DFT results

Formula & Space group & Case & Theory & Remark & Result \\
\hline
ordered W₀.₄Mo₀.₆ & C2/m, #12 & (100)-oriented surface, film thickness 12.9 Å & WC & - & density of states within about 0.2 eV of the Fermi level 0.751 states/eV per atom \\
1T-vanadium ditelluride & P3̄m1, #164 & nanosheet, 1 layer thick & r²SCAN+D3(BJ) & - & density of states within about 0.2 eV of the Fermi level 0.610 states/eV per atom; spin polarisation near the Fermi level 75.30 %; largest spin moment on one atom 1.614 μB \\
hcp nickel & - & (0001)-oriented surface, film thickness 12.3 Å & DFT (PBEsol) & - & density of states within about 0.2 eV of the Fermi level 2.072 states/eV per atom; spin polarisation near the Fermi level -83.11 %; largest spin moment on one atom 0.712 μB \\
D024 HfPd₃ & P6₃/mmc, #194 & (0001)-oriented surface, film thickness 16.3 Å & DFT (PBE) & doubtful & density of states within about 0.2 eV of the Fermi level 0.151 states/eV per atom \\